According to PBE0-D3(BJ)/SMD//B3LYP-D4, the formation of GeF3(OH) and Ge(OH)4 from HF and Ge(OH)3(OGeF2(OH)) in an aqueous medium (un-ionized molecules at 1 M in pure water, without explicit solvation) (remark: checked against only a few measurements; the continuum hydrates HF too weakly) has a ΔG of reaction (25 °C) of -10.8 kJ mol⁻¹.
According to r2SCAN-D4/SMD//B3LYP-D4, the formation of Zr(OH)3(NH2) and Zr(OH)4 from H2O and Zr(OH)3(NHZr(OH)3) in an aqueous medium (un-ionized molecules at 1 M in pure water, without explicit solvation) (remark: checked against only a few measurements) has a ΔG of reaction (25 °C) of -73.9 kJ mol⁻¹.
At the PBE0-D3(BJ)/SMD//B3LYP-D4 level, H2O + GeH2(GeH3)2 → GeH4 + GeH2(OH)(GeH3) (in water) (un-ionized molecules at 1 M in pure water, without explicit solvation) (remark: checked against only a few measurements) shows a ΔG of reaction (25 °C) of 20.3 kJ mol⁻¹.
According to PBE0-D3(BJ)/SMD//B3LYP-D4, the aqueous reaction H14F2Si10 (SMILES F[Si]1(F)[SiH]2[SiH2][SiH]3[SiH2][SiH]([SiH2]2)[SiH2][SiH]1[SiH2]3) + H2O2 → H14F2OSi10 (SMILES F[Si]1(F)O[SiH]2[SiH2][SiH]3[SiH2][SiH]([SiH2]2)[SiH2][SiH]1[SiH2]3) + H2O (un-ionized molecules at 1 M in pure water, without explicit solvation) (remark: checked against only a few measurements) has a ΔG of reaction (25 °C) of -493.5 kJ mol⁻¹.
According to ωB97M-V/C-PCM//B3LYP-D4, the formation of TiF(NH2)3 and Ti(NH2)4 from HF and Ti(NH2)3(NHTi(NH2)3) in an aqueous medium (un-ionized molecules at 1 M in pure water, without explicit solvation) (remark: checked against only a few measurements) has a ΔG of reaction (25 °C) of -99.6 kJ mol⁻¹.
According to LC-ωPBE-D3(BJ)/SMD//B3LYP-D4, SiHF2(GeH3) + H2O2 → SiHF2(OGeH3) + H2O (in water) (un-ionized molecules at 1 M in pure water, without explicit solvation) (remark: checked against only a few measurements) has a ΔG of reaction (25 °C) of -472.8 kJ mol⁻¹.
According to ωB97M-V/C-PCM//B3LYP-D4, the aqueous reaction H2SO4 + Al(OH)2(OAl(OH)2(H2O))(H2O) → S(O)2(OH)(OAl(OH)2(H2O)) + Al(OH)3(H2O) (un-ionized molecules at 1 M in pure water, without explicit solvation) (remark: checked against only a few measurements) has a ΔG of reaction (25 °C) of 12.4 kJ mol⁻¹.
At the ωB97M-V/SMD//B3LYP-D4 level, H2O2 + Ge(OH)3(GeH3) → H2O + Ge(OH)3(OGeH3) (in water) (un-ionized molecules at 1 M in pure water, without explicit solvation) (remark: checked against only a few measurements) shows a ΔG of reaction (25 °C) of -364.1 kJ mol⁻¹ and a reaction electronic energy of -378.6 kJ mol⁻¹.
At the ωB97M-V/SMD//B3LYP-D4 level, the formation of SbF(OH)2 and Sb(OH)3 from HF and Sb(OH)2(OSb(OH)2) in an aqueous medium (un-ionized molecules at 1 M in pure water, without explicit solvation) (remark: checked against only a few measurements; the continuum hydrates HF too weakly) shows a ΔG of reaction (25 °C) of -41.8 kJ mol⁻¹ and a reaction electronic energy of -21.4 kJ mol⁻¹.
At the r2SCAN-D4/SMD//B3LYP-D4 level, H2O2 + Si(SiH3)3(OSiH3) → H2O + Si(SiH3)2(OSiH3)2 (in water) (un-ionized molecules at 1 M in pure water, without explicit solvation) (remark: checked against only a few measurements) shows a ΔG of reaction (25 °C) of -503.5 kJ mol⁻¹.
According to ωB97M-V/C-PCM//B3LYP-D4, Si(NH2)(NHSiH3)3 + H2O → SiH3(NH2) + Si(OH)(NH2)(NHSiH3)2 (in water) (un-ionized molecules at 1 M in pure water, without explicit solvation) (remark: checked against only a few measurements) has a ΔG of reaction (25 °C) of -44.3 kJ mol⁻¹.
According to ωB97M-V/C-PCM//B3LYP-D4, CH3C(O)OOH + Ge(OH)(SiH3)3 → CH3COOH + Ge(OH)(SiH3)2(OSiH3) (in water) (un-ionized molecules at 1 M in pure water, without explicit solvation) (remark: checked against only a few measurements) has a ΔG of reaction (25 °C) of -442.3 kJ mol⁻¹.
According to ωB97M-V/C-PCM//B3LYP-D4, the formation of Si(OH)4 and Al(OH)3(H2O) from H2O and Si(OH)3(OAl(OH)2(H2O)) in an aqueous medium (un-ionized molecules at 1 M in pure water, without explicit solvation) (remark: checked against only a few measurements) has a ΔG of reaction (25 °C) of 22.9 kJ mol⁻¹.
According to DLPNO-CCSD(T)/CBS//B3LYP-D4 plus ωB97M-V/SMD solvation, the aqueous reaction H2O + [Al(OH)3(NH2)]⁻ → NH3 + [Al(OH)4]⁻ (undissociated molecules at 1 mol/L in pure water, no explicit solvent) (remark: checked against only a few measurements) has a ΔG of reaction (25 °C) of -74.1 kJ mol⁻¹.
At the PBE0-D3(BJ)/SMD//B3LYP-D4 level, HF + Si(OH)2(OSiH3)(CH2NH2) → SiF(OH)2(CH2NH2) + SiH3(OH) (in water) (un-ionized molecules at 1 M in pure water, without explicit solvation) (remark: checked against only a few measurements; the continuum hydrates HF too weakly) shows a ΔG of reaction (25 °C) of -38.2 kJ mol⁻¹.
According to ωB97M-V/C-PCM//B3LYP-D4, H2O2 + GeHF(GeH3)2 → H2O + GeF(OH)(GeH3)2 (in water) (un-ionized molecules at 1 M in pure water, without explicit solvation) (remark: checked against only a few measurements) has a ΔG of reaction (25 °C) of -368.6 kJ mol⁻¹.
According to r2SCAN-D4/SMD//B3LYP-D4, HF + SiHF2(SiH3) → SiF3(SiH3) + H2 (in water) (un-ionized molecules at 1 M in pure water, without explicit solvation) (remark: checked against only a few measurements; the continuum hydrates HF too weakly) has a ΔG of reaction (25 °C) of -129.6 kJ mol⁻¹.
According to ωB97M-V/SMD//B3LYP-D4, the reaction between H2O2 and Ga(OH)2(NHGa(OH)2(H2O))(H2O) in water yielding Ga(OH)2(OOH)(H2O) and Ga(OH)2(NH2)(H2O) (un-ionized molecules at 1 M in pure water, without explicit solvation) (remark: checked against only a few measurements) has a ΔG of reaction (25 °C) of -2.1 kJ mol⁻¹ and a reaction electronic energy of 17.2 kJ mol⁻¹.
At the ωB97M-V/SMD//B3LYP-D4 level, Si(CH3)3(OSiH3) + HF → SiF(CH3)3 + SiH3(OH) (in water) (un-ionized molecules at 1 M in pure water, without explicit solvation) (remark: checked against only a few measurements; the continuum hydrates HF too weakly) shows a ΔG of reaction (25 °C) of -36.6 kJ mol⁻¹ and a reaction electronic energy of -31.1 kJ mol⁻¹.
According to DLPNO-CCSD(T)/CBS//B3LYP-D4 plus ωB97M-V/SMD solvation, the SiF(NH2)2(NHSiH3) + H3PO4 reaction leading to SiH3(NH2) + SiF(NH2)2(OP(O)(OH)2) in an aqueous medium (un-ionized molecules at 1 M in pure water, without explicit solvation) (remark: checked against only a few measurements) has a ΔG of reaction (25 °C) of -40.8 kJ mol⁻¹.
According to DLPNO-CCSD(T)/CBS//B3LYP-D4 plus ωB97M-V/SMD solvation, CH3C(O)OOH + SnH3(GeH3) → CH3COOH + SnH3(OGeH3) (in water) (un-ionized molecules at 1 M in pure water, without explicit solvation) (remark: checked against only a few measurements) has a ΔG of reaction (25 °C) of -342.5 kJ mol⁻¹.
At the DLPNO-CCSD(T)/CBS//B3LYP-D4 plus ωB97M-V/SMD solvation level, the formation of H3PO4 and SiF3(OH) from H2O and SiF3(OP(O)(OH)2) in an aqueous medium (un-ionized molecules at 1 M in pure water, without explicit solvation) (remark: checked against only a few measurements) shows a ΔG of reaction (25 °C) of -22.6 kJ mol⁻¹.
At the LC-ωPBE-D3(BJ)/SMD//B3LYP-D4 level, the transformation of Si(NH2)3(N(SiH3)2) into Si(NH2)3(OC(O)(CH3)) by aqueous CH3COOH with release of SiH3(NHSiH3) (un-ionized molecules at 1 M in pure water, without explicit solvation) (remark: checked against only a few measurements) shows a ΔG of reaction (25 °C) of -21.5 kJ mol⁻¹.
According to ωB97M-V/SMD//B3LYP-D4, Br2 + In(OH)2(PH2)(H2O) → PH2Br + InBr(OH)2(H2O) (in water) (un-ionized molecules at 1 M in pure water, without explicit solvation) (remark: checked against only a few measurements) has a ΔG of reaction (25 °C) of -196.0 kJ mol⁻¹ and a reaction electronic energy of -196.2 kJ mol⁻¹.
At the LC-ωPBE-D3(BJ)/SMD//B3LYP-D4 level, SiF3(GeH3) + H2O → SiF3(OH) + GeH4 (in water) (un-ionized molecules at 1 M in pure water, without explicit solvation) (remark: checked against only a few measurements) shows a ΔG of reaction (25 °C) of -93.2 kJ mol⁻¹.
At the r2SCAN-D4/SMD//B3LYP-D4 level, Si(OH)(CH3)3 + H2O → CH4 + Si(OH)2(CH3)2 (in water) (un-ionized molecules at 1 M in pure water, without explicit solvation) (remark: checked against only a few measurements) shows a ΔG of reaction (25 °C) of -109.3 kJ mol⁻¹.
According to r2SCAN-D4/SMD//B3LYP-D4, HF + SiF2(NH2)(NHSiH3) → SiH3(NH2) + SiF3(NH2) (in water) (un-ionized molecules at 1 M in pure water, without explicit solvation) (remark: checked against only a few measurements; the continuum hydrates HF too weakly) has a ΔG of reaction (25 °C) of -63.6 kJ mol⁻¹.
At the DLPNO-CCSD(T)/CBS//B3LYP-D4 plus ωB97M-V/SMD solvation level, the aqueous reaction HF + H2F2O2Si2 (SMILES F[Si]1(F)O[SiH2]O1) → SiF3(OSiH2OH) (undissociated molecules at 1 mol/L in pure water, no explicit solvent) (remark: checked against only a few measurements; the continuum hydrates HF too weakly) shows a ΔG of reaction (25 °C) of -130.4 kJ mol⁻¹.
At the LC-ωPBE-D3(BJ)/SMD//B3LYP-D4 level, the formation of SiF(OH)2(NH2) and SiH3(NHSiH3) from HF and Si(OH)2(NH2)(N(SiH3)2) in an aqueous medium (un-ionized molecules at 1 M in pure water, without explicit solvation) (remark: checked against only a few measurements; the continuum hydrates HF too weakly) shows a ΔG of reaction (25 °C) of -72.1 kJ mol⁻¹.
At the ωB97M-V/SMD//B3LYP-D4 level, the aqueous reaction HF + Si(OH)3(OSi(OH)2(OSi(OH)3)) → Si(OH)4 + Si(OH)3(OSiF(OH)2) (un-ionized molecules at 1 M in pure water, without explicit solvation) (remark: checked against only a few measurements; the continuum hydrates HF too weakly) shows a ΔG of reaction (25 °C) of -29.6 kJ mol⁻¹ and a reaction electronic energy of -5.0 kJ mol⁻¹.
According to r2SCAN-D4/SMD//B3LYP-D4, the reaction between HF and In(OH)2(NHIn(OH)2(H2O))(H2O) in water yielding In(OH)2(NH2)(H2O) and InF(OH)2(H2O) (un-ionized molecules at 1 M in pure water, without explicit solvation) (remark: checked against only a few measurements; the continuum hydrates HF too weakly) has a ΔG of reaction (25 °C) of -46.2 kJ mol⁻¹.
At the PBE0-D3(BJ)/SMD//B3LYP-D4 level, HF + GeH2(SiH3)2 → GeH2F(SiH3) + SiH4 (in water) (un-ionized molecules at 1 M in pure water, without explicit solvation) (remark: checked against only a few measurements; the continuum hydrates HF too weakly) shows a ΔG of reaction (25 °C) of -17.0 kJ mol⁻¹.